Compound & Symmetry & Case & Functional & Remark & Electron work function [eV] \\
\hline
YPd2Sn2 intermetallic & P4/nmm & (100) face, film thickness 8.8 Å & r2SCAN meta-GGA & - & 4.35 \\
FeCo3Ni2 & P3m1 & (11-20) surface, 7.4 Å film & r2SCAN meta-GGA & - & 4.22 \\
TiRuRhZn intermetallic & - & (110) thin film, ~9 Å thick, outermost Rh replaced by Ir & optPBE-vdW & - & 4.88 \\
Sr4SnP (strontium tin phosphide) & P4/mmm & (101) face, film thickness 13.1 Å & GGA-PBEsol & - & 2.02 \\
TiMo8 intermetallic & C2/m & (010) face, film thickness 6.6 Å & N12 & - & 4.37 \\
TiPt4 intermetallic & - & (001) thin film, thickness t ≈ 14 Å (ordered-cell indices), Au substitution at the outermost Pt sites & HSE06 hybrid DFT & - & 5.23 \\
LaZnAl & Pnma & (010) surface, 9.3 Å film & HISS & - & 3.41 \\
LaIrPtSi2 (lanthanum iridium platinum silicide) & P4/nmm & (100) face, film thickness 8.4 Å & N12-SX & - & 4.06 \\
Y3ScAg2 intermetallic & P4/mmm & (110) face, film thickness 10.1 Å & DFT-LDA & - & 2.73 \\
In3Te & Pnma & (001) surface, 16.1 Å film & HSE06 hybrid DFT & - & 3.87 \\
HfZrTiTe6 (hafnium zirconium titanium telluride) & Cm & isolated sheet, 2-layer & TASK & - & 4.71 \\
ordered Hf0.8Zr0.2C & I4/m & (110) face, film thickness 20.7 Å & GGA-PBEsol & - & 3.82 \\
Co3Al4 intermetallic & R3m & (11-20) face, film thickness 4.1 Å & WC & - & 3.94 \\
Heusler YAu2In & Fm-3m & (110) surface, 4.9 Å film & GGA-PBEsol & - & 4.04 \\
CaIn2Ir4Ge4 (calcium indium iridium germanide) & - & (001) thin film, thickness t ≈ 13 Å (ordered-cell indices), Sn substitution at the outermost Ge sites & HSE06 hybrid DFT & - & 4.74 \\
TiRh3 & Pm-3m & (111) surface, 13.2 Å film & r2SCAN+SOC & - & 4.64 \\
PdIn & - & (001) film, about 10 Å thick, with Al for the outermost In & GAM & - & 4.30 \\
V3W intermetallic & Cmcm & (001) face, film thickness 8.5 Å & DFT-LDA & - & 4.62 \\
AgSn2Se3 (silver tin selenide) & Immm & (010) face, film thickness 11.4 Å & r2SCAN-L & - & 4.28 \\
Ag2CuAl2 intermetallic & Imm2 & (010) face, film thickness 3.8 Å & DFT-LDA & - & 4.36 \\
HfSn4SSe9 & - & aluminum at the tin position (site 2 of 4) in a sheet, doped with 25% aluminum & GGA-PBEsol & - & 5.97 \\
BaMgAu2Ga intermetallic & I-4m2 & (100) face, film thickness 4.4 Å & r2SCAN+SOC & - & 2.62 \\
MoCo3Ni4 intermetallic & I4/mmm & (100) face, film thickness 6.9 Å & HSE06 hybrid DFT & - & 4.21 \\
HfCoSi (hafnium cobalt silicide) & I4/mmm & (100) face, film thickness 9.2 Å & HISS & - & 4.15 \\
YZrCo2 intermetallic & P4/mmm & (110) face, film thickness 4.5 Å & HSE06 hybrid DFT & doubtful & 3.68 \\
Co3PtPd intermetallic & R3m & (11-20) face, film thickness 7.9 Å & r2SCAN meta-GGA & - & 4.62 \\
TaCo3 & P63/mmc & (0001) surface, 10.3 Å film & GGA-PBEsol & - & 5.01 \\
ordered Mn2Ga0.5Al2.5 & C2/m & (010) face, film thickness 7.9 Å & r2SCAN meta-GGA & - & 4.56 \\
Zr2NiCu & P21/m & (010) surface, 8.3 Å film & mBEEF & - & 3.84 \\
Sr2Au intermetallic & Pnnm & (001) face, film thickness 9.0 Å & MS-PBEl & - & 2.53 \\
LuHCl & - & carbon at the hydrogen position in a sheet, substitution level 1/8 & r2SCAN meta-GGA & doubtful & 3.83 \\
Ca3N2 (calcium nitride) & C2/m & (001) face, film thickness 15.1 Å & GGA-PBEsol & - & 2.54 \\